Computed values

initially bare Si(111), with adatoms and rest atoms (2×2), after adsorbing 1.3 Br per nm² (1.53 nm² cell) was studied in r²SCAN+rVV10, where its ⟨q_Bader⟩ before modification, surface Si sites taking up 1 added Br equals 0.35 e, its mean net atomic charge (Bader) after modification, surface Si with 1 added Br neighbors equals 0.52 e, its avg. Si-Si back bond length, surface before modification, intact bonds, surface Si with 1 added Br equals 2.354 angstrom and its average length of the unbroken Si–Si back bonds after surface modification, for surface Si atoms with 1 added Br attached equals 2.333 angstrom.